Simulation summary

PET-MAD-S 1.6 (machine-learned potential) gives BaSrPtSi (space group R3m, No. 160) a bulk modulus K of 20 GPa.
MACE-MPA-0 (machine-learned potential) predicts that TaMnNi5Rh (space group Pmmm, No. 47) has a bulk modulus K of 216 GPa.
r2SCAN predicts that Sc5GeS5 (space group C2/m, No. 12) has a bulk modulus K of 83 GPa.
PBEsol predicts that Mg2SeS (space group P-4m2) has a bulk modulus K of 53 GPa.
MACE-MPA-0 (machine-learned potential) predicts that RuPb8 (space group P-62m) has a bulk modulus K of 40 GPa.
r2SCAN gives NaLi2Rh3S6 (space group R-3) a bulk modulus K of 75 GPa.
PBEsol predicts that Ru2IrO6 (space group P-3m1, No. 164) has a bulk modulus K of 318 GPa.
PET-OMat-S (machine-learned potential) predicts that Fe4Pt5Ni4 (space group I4/m) has a bulk modulus K of 66 GPa.